First-principles data

Compound; Space group; Functional; Formation energy per atom [eV atom⁻¹]
CrTi₃HfN₄; Cm; r2SCAN meta-GGA; -1.58